Calculated properties

crystal & case & method & remark & log10 of the barrier-crossing rate in s⁻¹ per vacant site from the gas phase at 100 °C and 1 Torr & log10 of the barrier-crossing rate in s⁻¹ per vacant site from the gas phase at 200 °C and 1 Torr & log10 of the barrier-crossing rate in s⁻¹ per vacant site from the gas phase at 300 °C and 1 Torr & log10 of the barrier-crossing rate in s⁻¹ per vacant site from the gas phase at 400 °C and 1 Torr \\
\hline
SiO2(101) (α-cristobalite, 4.9 single silanols/nm²) & reaction O-H* + SiMe2Cl2 → O-SiMe2Cl* + HCl (first ligand exchange), computational cell spanning 1.63 nm^2 & transition-state theory on RPBE//r²SCAN+rVV10 & r2SCAN+rVV10 missed its lab check on barriers & -17.8 & -14.0 & -11.5 & -9.7 \\